Computed values

According to DFT-HSE06, an indium substitutional on tantalum in anosovite-type tantalum(V) nitride (on the 8f site with 6 N neighbours at a mean 2.09 Å) (remark: this charge state isn't settled) has a shortest In–N separation, defect charge +4 of 2.03 Å, an off-center displacement of In (charge state +4) of 0.24 Å, a shortest In–N separation, defect charge -2 of 2.08 Å and an off-center displacement of In (charge state -2) of 0.10 Å.
According to DD-RSH-CAM, In on Si's site in β-Si3N4 [P63/m] (remark: this charge state isn't settled) has a shortest In–N separation, defect charge +1 of 1.98 Å and an off-center displacement of In (charge state +1) of 0.11 Å.
According to DFT-HSE06, an adatom of In on free-standing monolayer h-BN (remark: lacks dispersion, which matters here; such sites, shapes and spins missed their lab check) has a distance from In to the nearest N atom, charge state q = 0 of 3.32 Å, a Bader charge on In (q = 0) of 0.05 e, a distance from In to the nearest N atom, charge state q = -1 of 3.45 Å and a Bader charge on In (q = -1) of -0.72 e.
At the DD-RSH-CAM level, an indium substitutional on aluminum in Al7BN8 [Cm, #8] (an ordered alloy, on the 4b site with 4 N neighbours at a mean 1.90 Å) shows a shortest In–N separation, defect charge +4 of 2.03 Å, an off-center displacement of In (charge state +4) of 0.08 Å, a shortest In–N separation, defect charge +3 of 2.00 Å, an off-center displacement of In (charge state +3) of 0.47 Å, a shortest In–N separation, defect charge +2 of 2.00 Å and an off-center displacement of In (charge state +2) of 0.27 Å.